According to G0W0@ωB97X-D3(BJ)//ωB97X-D3(BJ), gaseous TeH(NMe2) (name: (dimethylamido)hydridotellurium) (remark: not checked against measurements) has a binding energy of occupied level 2 (counted from the highest, with levels of like energy grouped) of 9.0 eV, a binding energy of occupied level 3 (counted from the highest, with levels of like energy grouped) of 11.2 eV, a binding energy of occupied level 4 (counted from the highest, with levels of like energy grouped) of 12.9 eV, a binding energy of occupied level 5 (counted from the highest, with levels of like energy grouped) of 13.3 eV, a binding energy of occupied level 6 (counted from the highest, with levels of like energy grouped) of 14.1 eV and a binding energy of occupied level 7 (counted from the highest, with levels of like energy grouped) of 15.3 eV.
At the PBEsol on HSE06 geometries level, Ag on Si's site in 4H-SiC (P63mc) (4H polytype, charge -1, spin 1, on the hexagonal site of Si, about C3v symmetry, nucleus: Si with 4 C at 1.84 to 1.90 Å, 1.84 Å from the atom with the most spin, mean of 6 alike) shows a net spin on the atom (in its Voronoi cell) of 0.019 electrons.
According to r²SCAN, Si3Ge (P-4m2) with C on 1.56% of the Ge sites (1.9×10²⁰ cm⁻³) (ordered alloy, periodic array of neutral dopants, at the undoped r2SCAN lattice, no spin-orbit coupling) (remark: not checked against measurements) has a shift of the valence band edge on doping (aligned at the host's cores) of -0.004 eV, a spectral weight kept by the valence band edge of 98 %, a share of the valence band edge on C of 0.3 %, a shift of the conduction band edge on doping (aligned at the host's cores) of 0.001 eV, a spectral weight kept by the conduction band edge of 98 % and a share of the conduction band edge on C of 0.6 %.
According to HSE06-D3(BJ)//r2SCAN+rVV10 with a ωB97M-V cluster correction, the reaction O-GaEt2* + H2O2 → O-GaEt(OOH)* + C2H6 (co-reactant's ligand exchange; following O-H* + GaEt3 → O-GaEt2* + C2H6; the grafted Ga is bonded to one O and one OH of the surface) on α-cristobalite SiO2(101) with a single-silanol density of 4.9 nm⁻² (computational cell spanning 1.63 nm^2) (remark: not checked against measurements; includes a rearrangement of the surface) has an adsorption energy before reaction (negative if bound) of -0.77 eV.
At the harmonic transition-state theory on rev-vdW-DF2 level, MoOF4* dissociation to MoOF3* + F* at the (321) surface of molybdenum (remark: this method missed its lab check on barriers; it probably has a faster way to split; no saddle, as the path falls straight to the products; further bonds break past the saddle) shows a log10 of the forward rate constant in s⁻¹ (200 °C) of 12.7, a log10 of the forward rate constant in s⁻¹ (300 °C) of 12.8, a log10 of the forward rate constant in s⁻¹ (400 °C) of 12.8, a log10 of the backward rate constant in s⁻¹ (300 °C, per site at unit coverages) of -0.4 and a log10 of the reaction probability per collision from the gas (300 °C) of 0.0.
According to r2SCAN ΔSCF on r2SCAN+rVV10 geometries, an Al atom (in CH4AlO; bonded to O and C, and to 2 O of the surface) of the adsorbed product of the step O-AlMe2* + H2O → O-AlMe(OH)* + CH4 (earlier: AlMe3 monomer binds at O-H and loses Me as CH4) on amorphous HfO2 with 6.7 OH per nm² (coverage 0.84 per nm²) (remark: its lab check passed, but had no case like this; one small patch, and a learned potential made the glass; its calibration, in a metal, may not carry over; the product may have lower forms) has a core-level Al 2p3/2 binding energy (from the vacuum level of the adsorbate-free surface, calibrated to one measured line) of 78.29 eV.
According to rev-vdW-DF2, the band of the rock of CH3 bonded to O (4 modes per cell) at the reacting site after the step N-H* + Si(nPr)(OMe)3 → N-Si(nPr)(OMe)2* + MeOH on β-Si3N4(0001) with 6.0 NH2 and 6.0 NH per nm² (1.5 nm² cell) (remark: such values missed their lab check in r2SCAN+rVV10; the product may have lower forms) has a harmonic wavenumber (intensity-weighted mean) of 1162 cm-1.
According to rev-vdW-DF2, SiH3N(CH3)2 adsorbed on Ni/Si-terminated NiSi(111) precovered with 0.6 iPr-dad per nm² (1.54 nm² cell, iPr-dad: 1,4-diisopropyl-1,4-diazabutadiene) (remark: an adsorbed state may be short-lived) has a net Bader charge on the adsorbate of -0.61 e, a work function change on adsorption of -0.29 eV and a highest harmonic wavenumber of the adsorbate of 3011 cm-1.
At the r2SCAN with a full core hole level, an O atom (neighbours Zn at 1.89 Å (which has 3 O), Zn at 1.96 Å (4 O), Zn at 2.00 Å (4 O), Zn at 2.05 Å (4 O); 3.11 Å from the defect) at an O vacancy (charge 0; the missing O was bonded to 2 In and 2 Zn; nearest metals In at 1.5 Å, Zn at 1.9 Å, Zn at 2.4 Å, In at 2.5 Å and Zn at 2.9 Å) in amorphous In-Zn mixed oxide with a molar In-to-Zn ratio of 1:2 (1 eV line broadening, absolute energy scale set by the measured peak of ZnO) (remark: such values missed their lab check; a learned potential made the glass; includes a lasting rearrangement of the glass) shows an onset of the O K-edge absorption (where the cross-section reaches 0.25 Mb) of 532.11 eV, a centroid of the O K-edge absorption (over 528 to 548 eV) of 538.73 eV, a peak energy of the O K-edge absorption (1st of 4 peaks) of 534.5 eV, a peak energy of the O K-edge absorption (2nd of 4 peaks) of 537.0 eV, a peak energy of the O K-edge absorption (3rd of 4 peaks) of 542.5 eV and a peak energy of the O K-edge absorption (4th of 4 peaks) of 547.1 eV.
At the HSE06 on r2SCAN geometries level, an O atom (bonded to 3 Ga at 1.85 to 2.10 Å) (the lower in coupling of 2 such) in amorphous In-Ga mixed oxide with a molar In-to-Ga ratio of 1:5 (pristine, quenched model 6) (remark: such values missed their lab check; a learned potential made the glass) shows a quadrupole coupling C_Q of ¹⁷O of 4.38 MHz.
At the r²SCAN level, Ru on Al's site in wurtzite AlN (P63mc) (charge -2, 3 unpaired electrons) shows a distance from Ru to N (the nearest N) of 2.16 Å, a stretching force constant between Ru and N (the nearest N) of 5.6 eV/Å², a distance from Ru to N (the 2nd to 4th nearest N) of 2.22 Å and a stretching force constant between Ru and N (the 2nd to 4th nearest N) of 5.2 eV/Å².
At the HSE06 level, N(O)–As(Ge) in argutite (germanium oxide) (charge +1, spin 1/2, about Cs symmetry, nucleus: N with 1 As at 1.88 Å and 2 Ge at 1.93 to 1.97 Å, part of the defect and with the most spin) shows a net p spin on the atom (in its PAW sphere) of 0.590 electrons.
At the HISS level, an O dangling bond (backed by two Hf) near the interface of amorphous HfO2 on monolayer MoS2 (within non-crystalline HfO2, 1.5 Å from interface no. 2) (remark: one site in one model; the same calculation in HSE06 missed its lab check) shows a transition level above valence band of monolayer MoS2 (+1/-1) of 0.63 eV.
According to PBEsol, BAs (F-43m) (in biaxial tension in (111), equal strains in the plane, free along its normal) (remark: not checked against measurements) has an ideal biaxial strength (first peak of the true stress) of 28.0 GPa and an engineering biaxial strain at the peak stress of 20 %.
According to rev-vdW-DF2, SiF3CH3* dissociation to SiF2CH3* + F* at the (111) surface of platinum has a Si-F distance in the transition state (breaking bond) of 2.08 Å, a magnitude of the transition state's imaginary frequency (rigid slab) of 110 cm-1, a net Bader charge on the adsorbate in the transition state of -0.07 e and a zero-point correction to the forward barrier of -0.04 eV.
According to DD-r2SCAN, F on O's site next to Hf on Y's site in cubic Y2O3 (Ia-3) (in its lowest form at each charge) (remark: not checked against measurements) has a transition level above valence band (0/-1) of 6.26 eV, a pressure coefficient of the transition level's height above the valence band (0/-1) of 35 meV/GPa and a pressure coefficient of the transition level's depth below the conduction band (0/-1) of -6 meV/GPa.
According to r²SCAN, an O atom (bonded to 2 Ga and 2 Zn; to 2 Ga and 1 Zn without the defect; 3.93 Å from the defect) at interstitial H (charge -1; as a hydroxyl; nearest metals Ga at 2.4 Å, Zn at 2.5 Å, Zn at 2.5 Å, Zn at 2.7 Å and Zn at 2.7 Å) in amorphous Ga-Zn mixed oxide with a molar Ga-to-Zn ratio of 1:2 (remark: such values missed their lab check; a learned potential made the glass; metals trap two of the electrons, and in HSE06 such forms are almost never as stable as charge +1; includes a lasting rearrangement of the glass) has a quadrupole coupling C_Q of ¹⁷O of 2.99 MHz and a field-gradient asymmetry η of 0.58.
At the harmonic transition-state theory on optB88-vdW//rev-vdW-DF2 level, AlCl2* → AlCl* + Cl* on P-precovered Al/Co-terminated CoAl(110) (5.5 P/nm²) (periodic surface cell of 0.91 square nanometres) (remark: the same calculation in rev-vdW-DF2 missed its lab check on clean surfaces' barriers; the saddle has no imaginary mode on a rigid slab; the surface itself rearranges) shows a log10 of the backward rate constant in s⁻¹ (300 °C, per site at unit coverages) of 11.0.
According to RPBE//rev-vdW-DF2, the reaction Al(iPr-amd)(CH3)* → Al(iPr-amd)* + CH3* on Al/Cu-terminated θ-CuAl2(101) (iPr-amd: N,N'-diisopropylacetamidinate) has an activation barrier from the adsorbed reactant of 0.17 eV.
According to r2SCAN+rVV10, a surface Cu atom (bonded to 8 Cu, and to N of the adsorbate; 0.1 Å above the adsorbate-free surface's top heavy atom; one of 4 alike) beside the adsorbed product of the step N2H4 → NH2* + NH2* (N2H4 dissociates at its N-N bond) on bare Cu(100) (coverage 0.99 per nm²) (remark: the product may have lower forms) has a shortest bond length Cu-Cu of 2.45 Å, a longest bond length Cu-Cu of 2.59 Å and a bond length Cu-N (to the adsorbate) of 1.94 Å.
At the LDA level, a rutile TiO2 supercell (16 formula units) with 1 Y and 1 P substituting for Ti atoms (most stable of the configurations tested, unstressed P1 structure, axes as in ideal rutile with a ≤ b) (remark: the same calculation in r2SCAN+rVV10 missed its lab check; the rutile cell can't hold a distortion that may lower it; the cell is polar, so this may be a frozen ferroelectric's response; undoped rutile TiO2 comes out much too soft) shows a soft-mode frequency along a of 62 cm-1, a soft-mode frequency along b of 62 cm-1, a soft-mode frequency along c of 77 cm-1, a soft-mode share of the ionic permittivity along a of 0.27, a soft-mode share of the ionic permittivity along b of 0.20 and a soft-mode share of the ionic permittivity along c of 0.29.
According to HSE06 on r2SCAN geometries, the nearest metal to an H on metal at an O vacancy holding two H (charge 0) in amorphous In-Zn mixed oxide with a molar In-to-Zn ratio of 2:1 (remark: such values missed their lab check, which had only other elements; a learned potential made the glass; some sites aren't minima in HSE06; some sites include a lasting rearrangement of the glass) has a size of the quadrupole coupling C_Q of ¹¹⁵In (mean over 12 sites where that is In) of 250 MHz, a size of the quadrupole coupling C_Q of ¹¹⁵In (lowest of 12 sites where that is In) of 64 MHz, a size of the quadrupole coupling C_Q of ¹¹⁵In (highest of 12 sites where that is In) of 412 MHz, a scatter (1σ) of the size of the quadrupole coupling C_Q of ¹¹⁵In (over 12 sites where that is In) of 105 MHz, a size of the quadrupole coupling C_Q of ¹¹⁵In (mean over the 6 sites where it's bonded to 4 O and 1 H) of 214 MHz and a size of the quadrupole coupling C_Q of ¹¹⁵In (mean over the 5 sites where it's bonded to 5 O and 1 H) of 320 MHz.
According to ωB97X-D3(BJ), the vapor-phase ligand metathesis of SnH(CH3)3 with SiH4 giving SnH2(CH3)2 and SiH3CH3 has a reaction entropy at 298 K and 1 bar of 11.0 J/(mol K) and a zero-point contribution to the reaction enthalpy of 1.8 kJ/mol.
According to r2SCAN with a full core hole, an O atom (neighbours Ga at 1.94 Å (which has 5 O), In at 2.20 Å (6 O), In at 2.22 Å (5 O), In at 2.46 Å (5 O); 1.55 Å from the defect) at an O vacancy (charge 0; the missing O was bonded to 2 In and 1 Ga; nearest metals Ga at 1.6 Å, In at 1.7 Å, In at 2.7 Å, In at 2.9 Å and Ga at 3.4 Å) in amorphous In-Ga mixed oxide with a molar In-to-Ga ratio of 1:2 (remark: such values missed their lab check; a learned potential made the glass) has a shift of the onset of the O K-edge absorption (relative to the same atom without the defect) of -0.85 eV and a shift of the centroid of the O K-edge absorption (relative to the same atom without the defect) of -0.49 eV.